In3Ti3Zr (P6_3/m) by r2SCAN -> V/N 20.0 Å³ per atom
AlInSc2 (P4/mmm) by r2SCAN -> V/N 20.8 Å³ per atom
Ir2RuTi3 (P4/mmm) by r2SCAN -> V/N 14.7 Å³ per atom
AlFeU (Amm2) by r2SCAN -> V/N 17.4 Å³ per atom
Cs5CoO2Te (P4/mmm) by r2SCAN+rVV10 -> V/N 36.9 Å³ per atom
Sr3Pd4In4 (I-43m) by r2SCAN -> V/N 25.5 Å³ per atom
HgK2I3Br (Ama2) by r2SCAN+rVV10 -> V/N 39.5 Å³ per atom
K2CrMoN4 (P1) by r2SCAN -> V/N 16.6 Å³ per atom